Calculated properties

We ran r2SCAN+rVV10 on orthorhombic CaNiOS [No. 36] and found that its volume is 15.4 Å³ per atom.